Calculated properties

Calculations on a substitutional Au impurity at the Mg site (Au_Mg) in B1 magnesium monoxide (charge +3) with r²SCAN (remark: such values missed their lab check, which had only other elements; the frozen core may make Mg's shifts 10 to 20% too large) yield an initial-state Mg 2p binding-energy shift from the perfect crystal (mean over 9 atoms 3.1 Å from the defect's centre) of 1.24 eV.